{"compound": "SiCl2 on a free-standing MoS2 monolayer", "system": "coverage 0.72 per nm², intact", "method": "r2SCAN+rVV10", "shortest bond from adsorbate Si to surface S [Å]": 2.65, "largest change in Si-Cl bond length on adsorption [Å]": 0.023}